Computed values

In2SiSe [I-42d], (101) surface by r2SCAN+rVV10 -> E_surf 0.8 J m⁻²
Pt7Ag3 [Amm2] by MS2 -> net magnetic moment μ 0.0 μ_B/atom
TlBi4Cu3W8O32 (100) [P-1] by r2SCAN -> E_surf 0.3 J m⁻²
ZrHg7As16 [C2] by r2SCAN+rVV10 -> net magnetic moment μ 0.0 μ_B/atom
Sr2Pd3As3 (017) [Immm] by r2SCAN -> E_surf 0.8 J m⁻²
ZnCN2 (zinc cyanamide) [R-3m] by r2SCAN -> net magnetic moment μ 0.0 μ_B/atom
CdSnGeAsP [P1] by r2SCAN+rVV10 -> formation energy -0.1 eV/atom
2H-niobium diselenide by r2SCAN+rVV10 -> crystallographic density Dx 6.14 g/cm³, energy relative to competing phases -46 meV/atom, atomization energy per atom 5.07 eV/atom, density of states at the Fermi level 0.28 per eV per atom [measured: density 6.28 g/cm³]
Zr3NiO [Cmcm] by r2SCAN+rVV10 -> compression modulus 166 GPa
Sc5Mo2 [I4/mmm] by PBEsol -> crystallographic density Dx 4.74 g/cm³, energy relative to competing phases 30 meV/atom, density of states at the Fermi level 1.26 per eV per atom
Mg2Pt5Si3 [P4/mbm] by r2SCAN+rVV10 -> formation energy -0.6 eV/atom
Fe3Co4Ge2 [P-3m1], dilute Bi dopant by r2SCAN -> solution energy of Bi 2.77 eV, enthalpy of dissolution per Bi atom at saturation 2.77 eV, Bi impurity relaxation volume Ω_rel 11.4 Å³